Calculations on a nickel atom occupying a silver lattice site (site 1 of 3) in Ag3Cu3Sn2 (space group #6) (Ni doping level: 16.7%) with r2SCAN+SOC yield a density of states within about 0.4 eV of the Fermi level of 0.270 states/eV per atom.
Calculations on Pb substituting for Nb (site 5 of 5) in Ta3Nb5N8 (space group Pm) (20% Pb) with r2SCAN yield a density of states within about 0.4 eV of the Fermi level of 0.247 states/eV per atom.
With PBEsol, we obtain for a strontium atom occupying a barium lattice site in BaTaO3 (space group #221) (1/8 substitution) (remark: doubtful) a density of states within about 0.4 eV of the Fermi level of 0.258 states/eV per atom.
Calculations on a germanium atom occupying an antimony lattice site (site 2 of 2) in Ga3AsSb2 (space group #156) (Ge doping level: 25%) with LDA (remark: doubtful) yield a density of states within about 0.4 eV of the Fermi level of 0.217 states/eV per atom.
With r2SCAN, we obtain for a neutral Hf vacancy (site 2 of 2) in Hf4WC5 (space group R-3m) (30-atom cell) a density of states within about 0.4 eV of the Fermi level of 0.355 states/eV per atom.
With revPBE, we obtain for CaZn2Cu3 (space group Cmmm) a density of states within about 0.4 eV of the Fermi level of 0.435 states/eV per atom.
With optB88-vdW, we obtain for A15 Nb3Ga (space group #223) a density of states within about 0.4 eV of the Fermi level of 1.280 states/eV per atom.
With r2SCAN+D3(BJ), we obtain for an arsenic atom occupying a sulfur lattice site (next to 2 Mo and 1 W) in NbW2MoS8 (space group #25) (1/32 substitution) (remark: doubtful) a density of states within about 0.4 eV of the Fermi level of 0.280 states/eV per atom.
Calculations on TiSnS3Te (space group #156) (with -0.5% equibiaxial strain parallel to (0001) in the ordered crystal's frame) with PBE+D3(BJ) yield a density of states within about 0.4 eV of the Fermi level of 0.217 states/eV per atom.
Calculations on a neutral silicon monovacancy (next to 4 Hf, 2 Si and 3 Zr) in ordered Hf0.5Zr0.5Si (space group #31) (32-atom supercell) with PBEsol yield a density of states within about 0.4 eV of the Fermi level of 0.424 states/eV per atom.
With PBEsol, we obtain for a neutral hydrogen interstitial in D023 Pd3Tl (32-atom supercell) a density of states within about 0.4 eV of the Fermi level of 0.383 states/eV per atom.
Calculations on an arsenic atom occupying a silicon lattice site (next to 3 Mn and 6 Sc) in ScMnSi (space group #189) (As doping level: 11.1%) with PBEsol yield a density of states within about 0.4 eV of the Fermi level of 0.615 states/eV per atom, a spin polarisation near the Fermi level of -25.05 %, a net spin moment of the cell of 17.86 μB and a largest spin moment on one atom of 2.178 μB.